First-principles data

compound  symmetry  theory  distance to the next valence band [eV]
monoclinic AgV₂O₆H  C2/c  r2SCAN  0.05
rhombohedral YInS₃  R3̄  r2SCAN  0.00